First-principles data

DD-r2SCAN gives Mg on the Ge site in α-quartz GeO$_2$ (space group P3$_1$21) (net moment 4 μB in the +2 state and 3 μB in the +1 state, metastable atomic configuration in the +2 and +1 states) (remark: the same atoms are lower as another defect; such values missed their lab check) a relaxation energy in charge state +2, from the equilibrium geometry of charge state +1 of 1.33 eV, a S$_{HR}$ in charge state +2, from the geometry of charge state +1 of 42, an energy of the effective phonon mode at charge +2, 1D configuration coordinate for the +2/+1 transition of 27 meV, a relaxation energy in charge state +1, from the equilibrium geometry of charge state +2 of 1.38 eV, a S$_{HR}$ in charge state +1, from the geometry of charge state +2 of 37 and an energy of the effective phonon mode at charge +1, 1D configuration coordinate for the +2/+1 transition of 33 meV.
HSE gives Ta on the Ga site in GaP (total spin moment of 1 μB in the +1 charge state and 2 μB in the 0 charge state) (remark: such values missed their lab check) a relaxation energy in charge state +1, from the equilibrium geometry of charge state 0 of 0.11 eV, a S$_{HR}$ in charge state +1, from the geometry of charge state 0 of 4.1, an energy of the effective phonon mode at charge +1, 1D configuration coordinate for the +1/0 transition of 24 meV, a relaxation energy in charge state 0, from the equilibrium geometry of charge state +1 of 0.11 eV, a S$_{HR}$ in charge state 0, from the geometry of charge state +1 of 4.0 and an energy of the effective phonon mode at charge 0, 1D configuration coordinate for the +1/0 transition of 25 meV.
HSE gives Te on the O site in α-Al$_2$O$_3$ (total spin moment of 0 μB in the +6 charge state and 1 μB in the +5 charge state) (remark: it has rearranged away from the named sites; the same atoms are lower as another defect; an unsure charge correction; such values missed their lab check) a relaxation energy in charge state +6, from the equilibrium geometry of charge state +5 of 1.50 eV, a S$_{HR}$ in charge state +6, from the geometry of charge state +5 of 38, an energy of the effective phonon mode at charge +6, 1D configuration coordinate for the +6/+5 transition of 32 meV, a relaxation energy in charge state +5, from the equilibrium geometry of charge state +6 of 2.05 eV, a S$_{HR}$ in charge state +5, from the geometry of charge state +6 of 64 and an energy of the effective phonon mode at charge +5, 1D configuration coordinate for the +6/+5 transition of 27 meV.
DD-r2SCAN predicts that Si on C's site next to interstitial O in 4H-SiC (space group P63mc) (on the hexagonal site of C, net spin 0 μB at charge +2 and 1 μB at charge +1, in a metastable form at charge +1) (remark: one charge is never the lowest (negative U); such values missed their lab check) has a relaxation energy in charge state +2, from the equilibrium geometry of charge state +1 of 1.30 eV, a S$_{HR}$ in charge state +2, from the geometry of charge state +1 of 31, an energy of the effective phonon mode at charge +2, 1D configuration coordinate for the +2/+1 transition of 41 meV, a relaxation energy in charge state +1, from the equilibrium geometry of charge state +2 of 0.93 eV, a S$_{HR}$ in charge state +1, from the geometry of charge state +2 of 26 and an energy of the effective phonon mode at charge +1, 1D configuration coordinate for the +2/+1 transition of 33 meV.
r²SCAN gives Ca on the Ga site in beta-Ga$_2$O$_3$ (space group C2/m) (Ga site with 6 O ligands, mean bond length 2.00 Å, net spin moment 1 μB when the charge is 0 and 0 μB when it is -1) (remark: from an extrapolated curve; such values missed their lab check) a relaxation energy in charge state 0, from the equilibrium geometry of charge state -1 of 0.35 eV and a S$_{HR}$ in charge state 0, from the geometry of charge state -1 of 5.5.
r2SCAN with HSE06 band edges gives Rh on the Ga site in luzonite-type AlAs$_4$Ga$_3$ (ordered alloy) (remark: unreliable, as a larger cell changes the relaxation energy greatly) a Franck–Condon relaxation energy on hole trapping by the -1 charge state of 0.16 eV and a mean energy of the phonons coupled to hole capture by a centre of charge -1 of 22 meV.
DD-r2SCAN predicts that Ge on Si's site next to interstitial Na in α-quartz SiO2 (space group P3221) (net spin 1 μB at charge 0 and 0 μB at charge -1, in a metastable form at charge 0) (remark: it has rearranged away from the named sites; one charge is never the lowest (negative U); such values missed their lab check) has a relaxation energy in charge state 0, from the equilibrium geometry of charge state -1 of 1.43 eV, a S$_{HR}$ in charge state 0, from the geometry of charge state -1 of 38, an energy of the effective phonon mode at charge 0, 1D configuration coordinate for the 0/-1 transition of 31 meV, a relaxation energy in charge state -1, from the equilibrium geometry of charge state 0 of 1.53 eV, a S$_{HR}$ in charge state -1, from the geometry of charge state 0 of 40 and an energy of the effective phonon mode at charge -1, 1D configuration coordinate for the 0/-1 transition of 32 meV.
HSE predicts that Al on the Hf site neighboring Al on the Hf site in monoclinic HfO$_2$ (μ$_{tot}$(q = -1) = 1 μB, μ$_{tot}$(q = -2) = 0 μB, q = -2 in a metastable atomic configuration) (remark: one charge is never the lowest (negative U); from an extrapolated curve; such values missed their lab check) has a relaxation energy in charge state -1, from the equilibrium geometry of charge state -2 of 1.19 eV.
HSE predicts that Cd on Ga's site next to Mg on Ga's site in wurtzite GaN (space group P63mc) (net spin 2 μB at charge 0 and 1 μB at charge -1) (remark: from an extrapolated curve; such values missed their lab check) has a relaxation energy in charge state 0, from the equilibrium geometry of charge state -1 of 0.27 eV and a S$_{HR}$ in charge state 0, from the geometry of charge state -1 of 6.0.
HSE predicts that N on the O site neighboring an interstitial H atom in OZn (μ$_{tot}$(q = +1) = 1 μB, μ$_{tot}$(q = 0) = 0 μB, q = +1 in a metastable atomic configuration) (remark: from an extrapolated curve; such values missed their lab check) has a relaxation energy in charge state +1, from the equilibrium geometry of charge state 0 of 0.59 eV and a S$_{HR}$ in charge state +1, from the geometry of charge state 0 of 23.
DD-r2SCAN gives Hf on the In site neighboring an interstitial F atom in GaInO$_4$Zn (space group P2/m) (ordered-cation cell, In site, coordination number 6 (O), d$_{avg}$ = 2.19 Å, M = 1 μB (q = +1), M = 0 μB (q = 0), metastable at q = +1) (remark: such values missed their lab check) a relaxation energy in charge state 0, from the equilibrium geometry of charge state +1 of 2.09 eV.
HSE predicts that Ta on the Zr site in m-O$_2$Zr (total spin moment of 0 μB in the +1 charge state and 1 μB in the 0 charge state) (remark: from an extrapolated curve; such values missed their lab check) has a relaxation energy in charge state 0, from the equilibrium geometry of charge state +1 of 0.75 eV and a S$_{HR}$ in charge state 0, from the geometry of charge state +1 of 12.
HSE gives Ni on the Al site in AlSb (remark: may be too deep; unreliable, as a larger cell changes the relaxation energy greatly; this method missed its lab check on levels) a Franck–Condon relaxation energy on hole trapping by the -2 charge state of 0.13 eV.
r²SCAN gives Ge on the Si site neighboring P on the Si site in beta-N$_4$Si$_3$ (space group P6$_3$/m) (μ$_{tot}$(q = 0) = 1 μB, μ$_{tot}$(q = -1) = 0 μB, q = 0 in a metastable atomic configuration) (remark: one charge is never the lowest (negative U); it has rearranged away from the named sites; such values missed their lab check) a relaxation energy in charge state 0, from the equilibrium geometry of charge state -1 of 1.70 eV and a relaxation energy in charge state -1, from the equilibrium geometry of charge state 0 of 2.96 eV.
HSE predicts that a vacancy of O next to a vacancy of O in HfZrO4 (space group Pc) (on the O site with 2 Hf + 1 Zr neighbours at a mean 2.11 Å and the O site with 2 Hf + 2 Zr neighbours at a mean 2.19 Å, net spin 0 μB at charge +2 and 1 μB at charge +1) (remark: such values missed their lab check) has a relaxation energy in charge state +2, from the equilibrium geometry of charge state +1 of 1.19 eV, a S$_{HR}$ in charge state +2, from the geometry of charge state +1 of 41, an energy of the effective phonon mode at charge +2, 1D configuration coordinate for the +2/+1 transition of 24 meV, a relaxation energy in charge state +1, from the equilibrium geometry of charge state +2 of 1.19 eV, a S$_{HR}$ in charge state +1, from the geometry of charge state +2 of 41 and an energy of the effective phonon mode at charge +1, 1D configuration coordinate for the +2/+1 transition of 24 meV.
r²SCAN predicts that an interstitial N atom in AsGa (total spin moment of 1 μB in the 0 charge state and 0 μB in the -1 charge state) (remark: such values missed their lab check) has a relaxation energy in charge state 0, from the equilibrium geometry of charge state -1 of 0.35 eV, a S$_{HR}$ in charge state 0, from the geometry of charge state -1 of 36, an energy of the effective phonon mode at charge 0, 1D configuration coordinate for the 0/-1 transition of 10 meV, a relaxation energy in charge state -1, from the equilibrium geometry of charge state 0 of 0.42 eV, a S$_{HR}$ in charge state -1, from the geometry of charge state 0 of 25 and an energy of the effective phonon mode at charge -1, 1D configuration coordinate for the 0/-1 transition of 17 meV.
DD-r2SCAN gives Pt on Si's site next to interstitial Li in diamond cubic Si (space group Fd-3m) (net spin 0 μB at charge +1 and 1 μB at charge 0) (remark: the spin is unsure; such values missed their lab check) a relaxation energy in charge state +1, from the equilibrium geometry of charge state 0 of 0.10 eV, a S$_{HR}$ in charge state +1, from the geometry of charge state 0 of 5.0, an energy of the effective phonon mode at charge +1, 1D configuration coordinate for the +1/0 transition of 19 meV, a relaxation energy in charge state 0, from the equilibrium geometry of charge state +1 of 0.09 eV, a S$_{HR}$ in charge state 0, from the geometry of charge state +1 of 5.0 and an energy of the effective phonon mode at charge 0, 1D configuration coordinate for the +1/0 transition of 19 meV.
DD-r2SCAN gives Os on Sn's site in rutile SnO2 (space group P42/mnm) (net spin 0 μB at charge +2 and 1 μB at charge +1, in a metastable form at charge +1) (remark: a lower electronic state was found; such values missed their lab check) a relaxation energy in charge state +2, from the equilibrium geometry of charge state +1 of 0.89 eV, a S$_{HR}$ in charge state +2, from the geometry of charge state +1 of 18, an energy of the effective phonon mode at charge +2, 1D configuration coordinate for the +2/+1 transition of 41 meV, a relaxation energy in charge state +1, from the equilibrium geometry of charge state +2 of 0.91 eV, a S$_{HR}$ in charge state +1, from the geometry of charge state +2 of 19 and an energy of the effective phonon mode at charge +1, 1D configuration coordinate for the +2/+1 transition of 42 meV.
HSE gives N on the O site in MgO (total spin moment of 2 μB in the +1 charge state and 1 μB in the 0 charge state) (remark: such values missed their lab check) a relaxation energy in charge state +1, from the equilibrium geometry of charge state 0 of 1.07 eV, a S$_{HR}$ in charge state +1, from the geometry of charge state 0 of 16, an energy of the effective phonon mode at charge +1, 1D configuration coordinate for the +1/0 transition of 56 meV, a relaxation energy in charge state 0, from the equilibrium geometry of charge state +1 of 1.22 eV, a S$_{HR}$ in charge state 0, from the geometry of charge state +1 of 18 and an energy of the effective phonon mode at charge 0, 1D configuration coordinate for the +1/0 transition of 61 meV.
r²SCAN gives Be on C's site next to a vacancy of C in C (space group Fd-3m) (net spin 2 μB at charge -2 and 1 μB at charge -3) (remark: an unsure charge correction; such values missed their lab check) a relaxation energy in charge state -2, from the equilibrium geometry of charge state -3 of 0.12 eV, a S$_{HR}$ in charge state -2, from the geometry of charge state -3 of 2.1, an energy of the effective phonon mode at charge -2, 1D configuration coordinate for the -2/-3 transition of 57 meV, a relaxation energy in charge state -3, from the equilibrium geometry of charge state -2 of 0.12 eV, a S$_{HR}$ in charge state -3, from the geometry of charge state -2 of 2.2 and an energy of the effective phonon mode at charge -3, 1D configuration coordinate for the -2/-3 transition of 54 meV.
r²SCAN predicts that Ir on the Al site in AlN (total spin moment of 2 μB in the 0 charge state and 3 μB in the -1 charge state) (remark: such values missed their lab check) has a relaxation energy in charge state 0, from the equilibrium geometry of charge state -1 of 0.87 eV, a S$_{HR}$ in charge state 0, from the geometry of charge state -1 of 44, an energy of the effective phonon mode at charge 0, 1D configuration coordinate for the 0/-1 transition of 16 meV, a relaxation energy in charge state -1, from the equilibrium geometry of charge state 0 of 0.95 eV, a S$_{HR}$ in charge state -1, from the geometry of charge state 0 of 44 and an energy of the effective phonon mode at charge -1, 1D configuration coordinate for the 0/-1 transition of 18 meV.
HISS predicts that Pb on the Zn site in sphalerite (SZn) (total spin moment of 0 μB in the +2 charge state and 1 μB in the +1 charge state) (remark: such values missed their lab check) has a relaxation energy in charge state +2, from the equilibrium geometry of charge state +1 of 0.61 eV, a S$_{HR}$ in charge state +2, from the geometry of charge state +1 of 18, an energy of the effective phonon mode at charge +2, 1D configuration coordinate for the +2/+1 transition of 33 meV, a relaxation energy in charge state +1, from the equilibrium geometry of charge state +2 of 0.70 eV, a S$_{HR}$ in charge state +1, from the geometry of charge state +2 of 21 and an energy of the effective phonon mode at charge +1, 1D configuration coordinate for the +2/+1 transition of 32 meV.
HSE predicts that vanadium (V, which isn't a vacancy) on B's site in BN (space group F-43m) (net spin 2 μB at charge 0 and 3 μB at charge -1) (remark: such values missed their lab check) has a relaxation energy in charge state 0, from the equilibrium geometry of charge state -1 of 0.49 eV, a S$_{HR}$ in charge state 0, from the geometry of charge state -1 of 5.5, an energy of the effective phonon mode at charge 0, 1D configuration coordinate for the 0/-1 transition of 74 meV, a relaxation energy in charge state -1, from the equilibrium geometry of charge state 0 of 0.46 eV, a S$_{HR}$ in charge state -1, from the geometry of charge state 0 of 5.2 and an energy of the effective phonon mode at charge -1, 1D configuration coordinate for the 0/-1 transition of 72 meV.
HISS predicts that a substitutional Pd impurity in Ge (total spin moment of 0 μB in the 0 charge state and 1 μB in the -1 charge state) (remark: the spin is unsure; such values missed their lab check) has a relaxation energy in charge state 0, from the equilibrium geometry of charge state -1 of 0.17 eV, a S$_{HR}$ in charge state 0, from the geometry of charge state -1 of 17, an energy of the effective phonon mode at charge 0, 1D configuration coordinate for the 0/-1 transition of 10 meV, a relaxation energy in charge state -1, from the equilibrium geometry of charge state 0 of 0.14 eV, a S$_{HR}$ in charge state -1, from the geometry of charge state 0 of 18 and an energy of the effective phonon mode at charge -1, 1D configuration coordinate for the 0/-1 transition of 8 meV.